Compound & Space group & Theory & Absolute value of the spin moment μS at the U site (SOC included) [μ_B] & Total spin magnetization with SOC [μB per formula unit] \\
\hline
Rb₂LiUCl₆ & Fm-3m & r²SCAN+U & 2.59 & 2.90 \\